First-principles data

compound; space group; system; method; result
SiGe; P-6m2; -; MACE-MPA-0 (machine-learned potential); bulk modulus B 82 GPa
In3P2As; Pmm2; +2% biaxial strain in the (001) plane, other dimensions held; PBE0; theoretical lowest direct bandgap 1.358 eV